Q: What does HSE06 on r2SCAN+rVV10 geometries give for a free-standing (100) film of 6 cation layers cut from polar orthorhombic (Pca21) HfO2 (polar axis c, with 3 H2O taken up on each face per 25 Å² cell) (remark: this method missed its lab check; some molecules are loosely bound and turn easily; sensitive to the arrangement of H; the k-mesh can miss a band edge)?
A: The ionization energy from the bulk VBM at the surface with the higher vacuum level is 7.20 eV and the depth of the bulk valence band maximum below the lower of the two surface vacuum levels is 7.17 eV.

Task: estimate the optB88-vdW//rev-vdW-DF2 result for a CH overlayer on the Si-terminated (011) face of PtSi (b < a < c axis setting) (lateral cell area: 1.58 nm²) (remark: not checked against measurements; the surface itself rearranges).
Answer: average formation energy per adsorbate at a coverage of 7.6 nm⁻², relative to gas-phase CH4 and H2 1.77 eV, average formation energy per adsorbate at a coverage of 8.2 nm⁻², relative to gas-phase CH4 and H2 1.83 eV and average formation energy per adsorbate at a coverage of 10.1 nm⁻², relative to gas-phase CH4 and H2 1.93 eV

Task: estimate the PBEsol on r2SCAN+rVV10 geometries result for a rutile TiO2/SiO2 (110) superlattice (1 and 1 cation planes in turn, stress-free, space group Pmm2, the ideal rutile cell's axes a ≤ b) (remark: not checked against measurements).
Answer: avg. O Born effective charge (BEC, aa component) -2.44 e, mean Born effective charge Z*bb of O -2.44 e and mean O Born charge Z* parallel to the c axis -2.85 e

Task: estimate the HSE06 result for interstitial F in amorphous In-Ga-Zn-O with an In:Ga:Zn atomic ratio of 2:1:1 (averaged across sites, EF at the CBM, relative to half the F2 energy) (remark: a learned potential made the glass; not checked against measurements).
Answer: E^f (q = -1) -2.94 eV

Task: estimate the a mean-field microkinetic model on RPBE//rev-vdW-DF2 (worse than guessing on published processes) result for thermal ALD of Al3Ti on Al-terminated Al3Ti(110) from TiCpCl3, then AlCl3, then H2 (doses: 10 Pa for 2 s then 100 Pa for 10 s then 100 Pa for 10 s, with 5 s purges) (remark: this model missed its lab check; the model has no sink for the precursor's carbon, so any that stays limits growth; no growth of Al3Ti; that may be false, as this functional puts deposition too far uphill).
Answer: net Al atom uptake per ALD cycle at 100 °C 0.00 atoms/nm², net Ti atom uptake per ALD cycle at 100 °C 0.00 atoms/nm², net Al atom uptake per ALD cycle at 200 °C -0.10 atoms/nm² and net Ti atom uptake per ALD cycle at 200 °C -0.035 atoms/nm²

Task: estimate the optB88-vdW//rev-vdW-DF2 result for CF3C(O)CC(CF3)O* → CC(CF3)O* + CF3CO* on Rh(111) (remark: not checked against measurements).
Answer: energy of reaction with all species adsorbed separately -0.15 eV

Q: What does r2SCAN+rVV10 give for a single Mo adatom on two layers of pseudomorphic Cu on Ru(0001) (remark: this method missed its lab check on metal adatoms; a lower site may have been missed; functionals disagree on its spin; the added element's arrangement is assumed; one such structure, met by chance)?
A: The E_ads (free-atom reference) after it has entered or rearranged the surface is -3.299 eV.

Q: What does TASK give for interstitial-type O defect near the boundary of non-crystalline HfO2 on non-crystalline In3GaZn2O8 (1.8 Å into the amorphous In3GaZn2O8 from interface 1, bonded to 1 Hf + 1 O at charge +2, bonded to 1 Hf + 2 Zn at charge -2) (remark: one site in one model; the glass itself may hold the carrier; its depth differs with its charge; the same calculation in HSE06 missed its lab check)?
A: The (0/-2) charge transition level above the a-In3GaZn2O8 VBM is 0.42 eV.

Q: What does r2SCAN+rVV10 give for monoclinic (P21/c) ZrO2 with Sc on 6.25% of the cation sites and compensating vacancies on 1.56% of the O sites (stress-free, one quasi-random Zr30Sc2O63 cell)?
A: The average effective coordination number of Sc is 6.2, the d_mean(Sc), bond length is 2.129 Å, the average effective coordination number of Zr is 6.6, the d_mean(Zr), bond length is 2.139 Å, the average effective coordination number of O is 3.4 and the d_mean(O), bond length is 2.139 Å.

Q: What does r2SCAN with semicore states give for a Zn atom (bonded to 4 O at 1.91 to 2.08 Å) in amorphous oxide with a metal composition of In:Ga:Zn = 5:1:3 (non-defective cell, melt-quench realization 1) (remark: such values missed their lab check; a learned potential made the glass)?
A: The ⁶⁷Zn quadrupole coupling C_Q (eQV_zz/h) is 11.5 MHz.

Q: What does r2SCAN + Boltzmann transport with a constant relaxation time give for LaSn (space group Cmcm) (r2SCAN structure, axes c < a < b) (remark: this method missed its lab check on Hall coefficients for a constant mean free path; so anisotropic that a polycrystal's value can lie far from the mean)?
A: The ordinary RH (B ∥ a, B → 0, 295 K) is 1.75 ×10⁻¹⁰ m³/C, the low-field Hall coefficient R0 for H ∥ b at T = 295 K is 11.9 ×10⁻¹⁰ m³/C, the low-field ordinary RH (295 K, H ∥ c) is 4.97 ×10⁻¹⁰ m³/C and the low-field ordinary Hall constant at 295 K, averaged over field directions (positive if hole-like) is 6.21 ×10⁻¹⁰ m³/C.

Q: What does r2SCAN + a Boltzmann size-effect model give for orthorhombic copper disulphide (space group Pnnm) ((111)-oriented single crystal, current direction [10-1], completely diffuse boundary scattering at the surfaces) (remark: not checked against measurements; its bulk resistivity comes from a calculation that missed its lab check)?
A: The line resistivity at 295 K (5 nm CD, aspect ratio 1) is 36.9 μΩ-cm, the line resistivity at 295 K (10 nm CD, aspect ratio 1) is 28.1 μΩ-cm and the line resistivity at 295 K (20 nm CD, aspect ratio 1) is 23.7 μΩ-cm.

Q: What does ωB97M-V//ωB97X-D3(BJ) give for gaseous GeMe⁻ (anion of: methylgermanium)?
A: The multiplicity of the most stable spin state is 3.

Q: What does r2SCAN ΔSCF give for the nearest metal to an H on metal at an O vacancy holding one H (charge -1; with two electrons trapped on metals) in reduced-density amorphous InGaZnO4 (ρ = 4.75 g cm⁻³) (remark: not checked against measurements; a learned potential made the glass; some sites may ionize in a larger cell; most sites are probably less stable than at charge +1)?
A: The 1σ of the Zn 2p CLS (N = 4 sites with Zn as that atom) is 0.48 eV.

Task: estimate the LC-ωPBE-D3(BJ)/SMD//B3LYP-D4 with no outer waters result for the aqueous conversion of [Sn(OH)4(H2O)2] (distorted octahedral, singlet) to [Sn(OH)4] (tetrahedral, singlet) (mass-balanced with liquid-phase water) (remark: not checked against measurements).
Answer: ΔG° at 25 °C 7.2 kJ mol⁻¹

Q: What does r2SCAN-D4//ωB97X-D3(BJ) give for gaseous SnH3(NHtBu) (name: (tert-butylamido)trihydridotin) (remark: not checked against measurements)?
A: The ionization energy without geometry relaxation is 8.12 eV and the adiabatic IP is 7.53 eV.